Calculated properties

Compound, Symmetry, Case, Method, Remark, Surface energy σ [J m-2]
Fe8Si, I4/mmm, "(101) surface, 12.5 Å film", r2SCAN, doubtful: this method may have relaxed the cell to another structure than the given one, 2.59
Mg4NiAu2, R-3m, "(10-10) surface, 6.4 Å film", rMS-RPBEl, doubtful: it includes the strain energy of another functional's geometry, 1.10
(11-20)-oriented rhombohedral ordered Cd0.2Zn0.8Se0.2Te0.8 surface, R3m, 8.6 Å thick layer, r2SCAN+SOC, doubtful: it includes the strain energy of another functional's geometry, 0.26
(11-20)-oriented rhombohedral IrRh2Pt surface, R-3m, 4.1 Å thick layer, HSE06, doubtful: it includes the strain energy of another functional's geometry, 2.58
(001)-oriented orthorhombic La3Pt3P2 surface, Cmcm, 7.7 Å thick layer, r2SCAN, -, 1.18
(001)-oriented monoclinic Ti2Fe3Pt4 surface, C2/m, 15.3 Å thick layer, MACE-MPA-0 (machine-learned potential), -, 2.31
(11-20)-oriented rhombohedral Mo4C3 surface, R3m, 7.5 Å thick layer, r2SCAN, -, 2.70
(11-20)-oriented rhombohedral HfZr2N surface, R-3m, 9.6 Å thick layer, r2SCAN, -, 2.04
(101)-oriented tetragonal Ag5Cu2 surface, I4/mmm, 11.3 Å thick layer, EAM (force field), -, 1.18
(10-10)-oriented hexagonal BaIrO3 surface, P6_3mc, 9.9 Å thick layer, MACE-MPA-0 (machine-learned potential), -, 0.54
(11-20)-oriented rhombohedral SnC surface, R-3m, 7.1 Å thick layer, LDA, -, 0.78
(100)-oriented orthorhombic ordered InSe0.5S0.5 surface, Pmn2_1, 10.1 Å thick layer, mBEEF, doubtful: it includes the strain energy of another functional's geometry, 0.49
Ni3GeSe4, I-42m, "(100) surface, 10.7 Å film", r2SCAN, -, 0.66
Mn2FeGa, Fm-3m, "(110) surface, 6.1 Å film", LDA, doubtful: it includes the strain energy of another functional's geometry, 2.39
(110)-oriented cubic MgZrNi2 surface, Fm-3m, 4.4 Å thick layer, PBEsol, -, 1.59
(010)-oriented monoclinic BeHg5Te6 surface, Cm, 13.5 Å thick layer, SCAN, doubtful: it includes the strain energy of another functional's geometry, 0.13